First-principles data

Within PBEsol, the band of the Si-N stretch of NH2 bonded to Si (mixed with the motion of the slab's own bonds; the lower in wavenumber of 2 such; one mode per cell) at the reacting site after the step N-H* + Hf(NEtMe)4 → N-Hf(NEtMe)3* + HNEtMe on β-Si3N4(0001) surface terminated with 6.0 NH2 and 6.0 NH per nm² (1.5 nm² cell) (remark: the product may have lower forms) is found to have an average length of the stretching bonds of 1.754 Å.
Within r2SCAN, an O atom (bonded to 3 In and 1 Zn; 3.78 Å from the defect) at an O vacancy holding one H (charge -1; as H on metal; the missing O was bonded to 1 Ga and 3 Zn; nearest metals Zn at 1.5 Å, Ga at 1.7 Å, Zn at 2.0 Å, Zn at 2.3 Å and Ga at 3.4 Å) in amorphous In-Ga-Zn-O (In:Ga:Zn = 1:3:6) (remark: such values missed their lab check; a learned potential made the glass; metals trap two of the electrons, and in HSE06 such forms are almost never as stable as charge +1) is found to have an electric quadrupole coupling constant C_Q of the O-17 nucleus of 3.94 MHz and an asymmetry parameter η of the electric field gradient tensor of 0.48.
The reaction Hf-O + CH3OH → Hf-OCH3 + H-O of one molecule with one Hf-O bond in HfSiO4 in non-crystalline form (at one 2 Å bond picked for a low transition state, with the attacked Hf bonded to 6 O, and the leaving O to 1 Si and 1 Hf at an angle of 164° to the bond) was studied in transition-state theory on r2SCAN+rVV10 (remark: not checked against measurements; a learned potential made the glass; other bonds change too; includes the molecule's move from another atom, where it may react more easily; no tunnelling or back reaction), where its log₁₀(k0/s⁻¹) at 25 °C, with the zero-point term absorbed into the prefactor k0 equals 14.9, its log₁₀(k0/s⁻¹) at 400 °C, with the zero-point term absorbed into the prefactor k0 equals 13.8 and its log₁₀(k0/s⁻¹) at 900 °C, with the zero-point term absorbed into the prefactor k0 equals 13.5.
Within HSE06 on r2SCAN geometries, an O atom (bonded to 4 In and 1 Zn; 3.47 Å from the defect) at an O vacancy with one H 3.7 Å away (charge -1; as H on metal; the missing O was bonded to 3 In; the metals nearest to the vacant site are In at 1.9 Å, In at 2.0 Å, In at 2.4 Å, In at 2.7 Å and Zn at 4.0 Å) in In-Zn-O in the amorphous phase (In:Zn at. ratio 5:1) (remark: such values missed their lab check; a learned potential made the glass; the structure isn't a minimum in HSE06; it may ionize in a larger cell; metals trap two of the electrons, and in HSE06 such forms are almost never as stable as charge +1; the sign means little, as η is near 1) is found to have an electric quadrupole coupling constant C_Q of the O-17 nucleus of 1.55 MHz.
Within RPBE, niobium trialuminide (I4/mmm, tetragonal) (D022 structure, in biaxial tension in (110), equal strains in the plane, free along its normal) is found to have a mean in-plane Cauchy stress at a biaxial strain of 12% of 20.2 GPa.
Within harmonic transition-state theory on rev-vdW-DF2, TaI5(ads) → TaI4(ads) + I(ads) on Si-terminated TaSi2(10-12), CH3-precovered at 6.5 nm⁻² (1.53 nm² cell) (remark: this method missed its lab check on clean surfaces' barriers; the surface itself rearranges; any barrier to entering the layer is left out; may be too fast, as any rise to the separated fragments isn't counted) is found to have a decadic logarithm of the reactive sticking coefficient at 300 °C in the absence of blocking by the layer of -0.3.
Within PBEsol on r2SCAN+rVV10 geometries, perovskite-phase CaTiO3 with Sr occupying 2 of the Ca sites and Zr occupying 2 of the Ti sites in 8 formula units (one quasi-random cell, stress-free, space group Cc, pseudocubic axes a ≤ b ≤ c) (remark: not checked against measurements) is found to have an average Born effective charge of O along the a axis of -2.94 e, an average Born effective charge of O along the b axis of -2.94 e and an average Born effective charge of O along the c axis of -2.73 e.
Within r2SCAN+rVV10//rev-vdW-DF2, the surface reaction Ta(NH2)I5(a) → Ta(NH)I5(a) + H(a) on the N termination of ε-TaN(10-11) (remark: this method puts whole depositions too far uphill; may include the slab's own magnetism; a pose with a barely broken bond is lower) is found to have a ΔrE for separately adsorbed species of -0.75 eV.
Within HSE06, Au on Ge's site in rutile GeO2 (P42/mnm) (charge 0, spin 1/2, about C2h symmetry, nucleus: O with 2 Ge at 1.86 Å and 1 Au at 1.98 Å, 1.98 Å from the atom with the most spin, mean of 2 alike) is found to have an isotropic hyperfine interaction with the oxygen-17 nucleus of -41.5 MHz, an electron–nuclear dipolar coupling constant T for ¹⁷O (A∥ = A_iso + 2T) of -7.73 MHz, a nuclear quadrupole coupling constant of ¹⁷O of 9.79 MHz, a ηQ of 0.45, a net unpaired spin inside the atomic Voronoi polyhedron of 0.043 electrons and a spin-up minus spin-down s occupation in the atom's PAW sphere of 0.005 electrons.
Within optB88-vdW on rev-vdW-DF2 geometries, an ordered monolayer of the alcohol C18H38O (R-OH → RO* + H*, R = octadecyl, H* on a surface anion) on bare tetragonal SrTiO3(001), TiO2-ended (remark: this kind of calculation missed its lab check; at one density or more, protons moved, so the layer isn't quite the equation's product) is found to have a molecular surface concentration (3.3 or 4.95, whichever has the lower energy per molecule) of 3.30 molecules/nm².
An In atom (bonded to 5 O; 2.61 Å from the defect) at interstitial H (charge +1; as a hydroxyl; nearest metals Zn at 2.4 Å, In at 2.6 Å, In at 2.8 Å, In at 2.8 Å and In at 3.4 Å) in amorphous In-Zn oxide (In:Zn = 2:1) was studied in r2SCAN (remark: not checked against measurements; a learned potential made the glass; includes a lasting rearrangement of the glass; without the cell's charged background, about 0.2 eV higher per unit of positive charge; with the core hole its sign may differ), where its initial-state In 1s core-level shift (CLS) from the mean In binding energy in the defect-free film equals 0.23 eV and its initial-state chemical shift of the In 1s XPS binding energy from the same atom's defect-free value equals 0.22 eV.
An O atom (bonded to 3 In and 1 Zn at 1.97 to 2.23 Å) in amorphous In-Ga-Zn-O (In:Ga:Zn = 2:1:2) (defect-free, quenched sample 6) was studied in HSE06 on r2SCAN geometries (remark: such values missed their lab check; a learned potential made the glass; the sign means little, as η is near 1), where its electric quadrupole coupling constant C_Q of the O-17 nucleus equals -1.96 MHz.